At the r²SCAN level, hexagonal CoNb4S8 in P63/mmc, No. 194 shows a net magnetic moment μ of 0.00 μB/atom.
According to r²SCAN, hexagonal CoGe in P6/mmm, No. 191 has a hyperbolic bandwidth of 0.65 eV and a mean imaginary part of the interband dielectric function from 800 to 2500 nm of 17.